Simulation summary

With hybrid DFT (HSE06), we obtain for In5AlP4Sb2 (P3m1) an E_f of -0.3 eV per atom. With WC, we obtain for LaGeNbO6 (P-31c) (remark: doubtful: it includes the strain energy of another functional's geometry) an E_f of -2.7 eV per atom. Calculations on Ta3NbW2Cu2 (Pmm2) with DFT (r2SCAN) yield an E_f of 0.0 eV per atom. Calculations on Mn5Ni (Amm2) with RPA@r2SCAN yield an E_f of 0.0 eV per atom. Calculations on CdHg4STe4 (Imm2) with DFT (r2SCAN) yield an E_f of -0.3 eV per atom. With DFT (r2SCAN), we obtain for Sr2Pt3AuGa4 (P-4m2) an E_f of -0.9 eV per atom. With rev-vdW-DF2, we obtain for SnPbSeTe (P4/nmm) an E_f of -0.4 eV per atom. With WC, we obtain for Sn5S2SeTe2 (I4mm) (remark: doubtful: it includes the strain energy of another functional's geometry) an E_f of -0.3 eV per atom.